Computed values

With r2SCAN, we obtain for the point defect $\mathrm{Vac_{P}}^{0}$ in rhombohedral BSiPN$_4$ (space group R3) (49-atom simulation cell) an average nearest-neighbor outward relaxation at the defect site of -0.502 Å and a largest displacement magnitude among host-lattice atoms of 1.753 Å. Calculations on the point defect $\mathrm{Vac_{O}}^{0}$ (site 3 of 3) in tetragonal Ba$_3$Sc$_2$O$_7$ (barium scandium oxide) (space group I4/mmm) (24-atom simulation cell) with r2SCAN yield an average nearest-neighbor outward relaxation at the defect site of 0.151 Å and a largest displacement magnitude among host-lattice atoms of 0.387 Å. Calculations on a neutral N vacancy (site 2 of 3) in In5AlN3As3 (space group Cm) (36-atom cell) with r2SCAN (remark: doubtful: the result may have an error that comes from the set-up or the analysis) yield an average nearest-neighbor outward relaxation at the defect site of 0.268 Å. Calculations on the point defect $\mathrm{Vac_{Al}}^{0}$ (4-fold site) in tetragonal Sr-Zn-In-Al compound Sr$_2$Zn$_4$InAl$_3$ (space group P$\bar{4}$m2) (30-atom simulation cell) with r2SCAN yield an average nearest-neighbor outward relaxation at the defect site of 0.094 Å and a largest displacement magnitude among host-lattice atoms of 0.137 Å. With r2SCAN, we obtain for a neutral Ga-on-Mo antisite in HfMoGa6 (space group P4/mmm) (32-atom cell) an average nearest-neighbor outward relaxation at the defect site of 0.024 Å and a largest displacement magnitude among host-lattice atoms of 0.117 Å. Calculations on a neutral W vacancy (site 1 of 3) in TaNb2W3C3 (space group P3m1) (36-atom cell) with r2SCAN yield an average nearest-neighbor outward relaxation at the defect site of 0.016 Å and a largest displacement magnitude among host-lattice atoms of 0.093 Å. Calculations on the point defect $\mathrm{Pt_{Rh}}^{0}$ in tetragonal Ir-Rh-Pt compound Ir$_2$RhPt (space group P4/mmm) (32-atom simulation cell) with r2SCAN yield an average nearest-neighbor outward relaxation at the defect site of 0.017 Å and a largest displacement magnitude among host-lattice atoms of 0.022 Å. Calculations on the point defect $\mathrm{Vac_{Pt}}^{0}$ in cubic Mg-Ti-Pt-Pd compound MgTiPtPd (space group F$\bar{4}$3m) (32-atom simulation cell) with r2SCAN yield an average nearest-neighbor outward relaxation at the defect site of -0.039 Å and a largest displacement magnitude among host-lattice atoms of 0.123 Å. Calculations on a neutral Sc vacancy (site 4 of 4) in Sc7AlN8 (space group Pmmm) (32-atom cell) with r2SCAN yield an average nearest-neighbor outward relaxation at the defect site of 0.156 Å and a largest displacement magnitude among host-lattice atoms of 0.203 Å. With r2SCAN, we obtain for the point defect $\mathrm{Vac_{Al}}^{0}$ (site 2 of 2) in tetragonal Sc-Al compound Sc$_5$Al$_3$ (space group P4/mmm) (32-atom simulation cell) an average nearest-neighbor outward relaxation at the defect site of -0.028 Å and a largest displacement magnitude among host-lattice atoms of 0.084 Å. Calculations on the point defect $\mathrm{Vac_{Sn}}^{0}$ in dolomite-type MnB$_2$SnO$_6$ (40-atom simulation cell) with r2SCAN yield an average nearest-neighbor outward relaxation at the defect site of 0.393 Å and a largest displacement magnitude among host-lattice atoms of 0.467 Å. Calculations on the point defect $\mathrm{In_{P}}^{0}$ (site 5 of 5) in trigonal Al$_6$In$_2$P$_5$As$_3$ (space group P3m1) (48-atom simulation cell) with r2SCAN yield an average nearest-neighbor outward relaxation at the defect site of 0.231 Å and a largest displacement magnitude among host-lattice atoms of 0.231 Å. Calculations on a neutral Ba vacancy in Ba2Sr3InGa5 (space group P-6m2) (33-atom cell) with r2SCAN yield an average nearest-neighbor outward relaxation at the defect site of -0.061 Å and a largest displacement magnitude among host-lattice atoms of 0.510 Å. With r2SCAN, we obtain for the point defect $\mathrm{Vac_{Ta}}^{0}$ (9-fold site) in orthorhombic Ta$_2$Si (tantalum silicide) (space group Pnma) (24-atom simulation cell) an average nearest-neighbor outward relaxation at the defect site of -0.046 Å and a largest displacement magnitude among host-lattice atoms of 0.126 Å. Calculations on the point defect $\mathrm{Vac_{Se}}^{0}$ (site 1 of 2) in tetragonal ordered ZnS$_{0.25}$Se$_{0.75}$ (space group I$\bar{4}$2m) (32-atom simulation cell) with r2SCAN yield an average nearest-neighbor outward relaxation at the defect site of -0.148 Å and a largest displacement magnitude among host-lattice atoms of 0.755 Å. Calculations on the point defect $\mathrm{Vac_{Al}}^{0}$ in tetragonal ordered FeGa$_{0.5}$Al$_{0.5}$ (space group P4/mmm) (32-atom simulation cell) with PBEsol yield an average nearest-neighbor outward relaxation at the defect site of -0.208 Å and a largest displacement magnitude among host-lattice atoms of 0.209 Å. Calculations on the point defect $\mathrm{Pd_{Mg}}^{0}$ in hexagonal Mg-Sc-Pd compound Mg$_2$Sc$_3$Pd$_3$ (space group P6$_3$/mcm) (32-atom simulation cell) with r2SCAN yield an average nearest-neighbor outward relaxation at the defect site of 0.008 Å and a largest displacement magnitude among host-lattice atoms of 0.115 Å. Calculations on the point defect $\mathrm{Vac_{Mg}}^{0}$ in monoclinic Ca-Mg-Sn compound Ca$_4$MgSn$_3$ (space group C2/c) (32-atom simulation cell) with PBEsol yield an average nearest-neighbor outward relaxation at the defect site of -0.039 Å and a largest displacement magnitude among host-lattice atoms of 0.196 Å. With r2SCAN, we obtain for a neutral Pb vacancy (site 4 of 4) in Pb7HgTe8 (space group Pmmm) (32-atom cell) an average nearest-neighbor outward relaxation at the defect site of -0.014 Å and a largest displacement magnitude among host-lattice atoms of 0.191 Å. With r2SCAN, we obtain for a neutral V vacancy in HfVMn4 (space group F-43m) (24-atom cell) (remark: doubtful) an average nearest-neighbor outward relaxation at the defect site of 0.070 Å and a largest displacement magnitude among host-lattice atoms of 0.144 Å. Calculations on the point defect $\mathrm{P_{In}}^{0}$ (site 2 of 3) in orthorhombic AlInPSb (space group Pmm2) (24-atom simulation cell) with r2SCAN yield an average nearest-neighbor outward relaxation at the defect site of -0.099 Å and a largest displacement magnitude among host-lattice atoms of 0.158 Å. With r2SCAN, we obtain for a neutral Al vacancy in La2Ru2Al (space group Immm) (35-atom cell) an average nearest-neighbor outward relaxation at the defect site of 0.221 Å and a largest displacement magnitude among host-lattice atoms of 0.324 Å. With r2SCAN, we obtain for the point defect $\mathrm{Vac_{Y}}^{0}$ (site 1 of 3) in tetragonal Mg-Y-Ag compound MgY$_3$Ag$_4$ (space group P4/mmm) (32-atom simulation cell) an average nearest-neighbor outward relaxation at the defect site of 0.097 Å and a largest displacement magnitude among host-lattice atoms of 0.134 Å. With PBEsol, we obtain for the point defect $\mathrm{Ag_{Ni}}^{0}$ (site 3 of 3) in tetragonal La$_2$Ni$_4$AgP$_3$ (lanthanum nickel silver phosphide) (space group P$\bar{4}$m2) (30-atom simulation cell) an average nearest-neighbor outward relaxation at the defect site of 0.176 Å and a largest displacement magnitude among host-lattice atoms of 0.198 Å. Calculations on the point defect $\mathrm{Vac_{Ba}}^{0}$ (5-fold site) in hexagonal Ba-In-Al compound Ba$_5$InAl$_5$ (space group P$\bar{6}$m2) (33-atom simulation cell) with r2SCAN yield an average nearest-neighbor outward relaxation at the defect site of 0.155 Å and a largest displacement magnitude among host-lattice atoms of 0.484 Å. With r2SCAN, we obtain for the point defect $\mathrm{Ga_{As}}^{0}$ (site 5 of 7) in rhombohedral AlGa$_7$As$_7$Sb (space group R3m) (48-atom simulation cell) an average nearest-neighbor outward relaxation at the defect site of -0.016 Å and a largest displacement magnitude among host-lattice atoms of 0.053 Å. With r2SCAN, we obtain for the point defect $\mathrm{Vac_{Ba}}^{0}$ in cubic BaB$_6$ (barium boride) (space group Pm$\bar{3}$m) (56-atom simulation cell) an average nearest-neighbor outward relaxation at the defect site of -0.020 Å and a largest displacement magnitude among host-lattice atoms of 0.021 Å. With r2SCAN, we obtain for the point defect $\mathrm{Vac_{Co}}^{0}$ (7-fold site) in tetragonal Nb$_4$Co$_5$Sb$_5$ (niobium cobalt antimonide) (space group I$\bar{4}$) (28-atom simulation cell) an average nearest-neighbor outward relaxation at the defect site of -0.049 Å and a largest displacement magnitude among host-lattice atoms of 0.088 Å. Calculations on the point defect $\mathrm{Vac_{In}}^{0}$ in rhombohedral ordered InTe$_{0.5}$Se$_{0.5}$ (space group R$\bar{3}$m) (28-atom simulation cell) with r2SCAN yield an average nearest-neighbor outward relaxation at the defect site of 0.047 Å and a largest displacement magnitude among host-lattice atoms of 0.141 Å. With r2SCAN, we obtain for the point defect $\mathrm{Vac_{Hf}}^{0}$ in cubic Hf-Co compound HfCo$_5$ (space group F$\bar{4}$3m) (24-atom simulation cell) an average nearest-neighbor outward relaxation at the defect site of -0.082 Å and a largest displacement magnitude among host-lattice atoms of 0.207 Å. With r2SCAN, we obtain for the point defect $\mathrm{Vac_{K}}^{0}$ in orthorhombic KGaSb$_4$ (potassium gallium antimonide) (space group Pnma) (48-atom simulation cell) an average nearest-neighbor outward relaxation at the defect site of -0.019 Å and a largest displacement magnitude among host-lattice atoms of 0.077 Å. With r2SCAN, we obtain for the point defect $\mathrm{Vac_{O}}^{0}$ (site 1 of 7) in triclinic CrCaP$_2$O$_7$ (space group P$\bar{1}$) (44-atom simulation cell) (remark: not the ground state) an average nearest-neighbor outward relaxation at the defect site of -0.336 Å and a largest displacement magnitude among host-lattice atoms of 0.422 Å.